{"compound": "cubic Si4GeC3", "space_group": "P-43m, #215", "system": "neutral point defect Ge_{i}, 32 atoms per supercell", "method": "PBEsol", "maximum atomic displacement in the host lattice [Å]": 1.732}
{"compound": "hexagonal niobium disulfide (NbS2)", "space_group": "P63/mmc, #194", "method": "GFN1-xTB (tight binding)", "DOS near EF (about ±0.4 eV) [states/eV per atom]": 0.987}
{"compound": "HfTi2NbN4", "space_group": "P3m1", "method": "PBE", "cell length a [Å]": 3.011, "lattice parameter c [Å]": 10.64}
{"compound": "rhombohedral Cd2Zn3S3Se2", "space_group": "R3m, #160", "system": "(11-20) surface, d_slab = 5.9 Å", "method": "LDA", "electron affinity χ [eV]": 4.12}